Simulation summary

An As vacancy (V_As) in skutterudite iridium triarsenide (optimal growth conditions for forming the defect) was studied in r2SCAN with HSE06 band edges (remark: further charges may be stable), where its E_form at the VBM (q = -1) equals 3.49 eV and its E_form at the VBM (q = -2) equals 3.67 eV.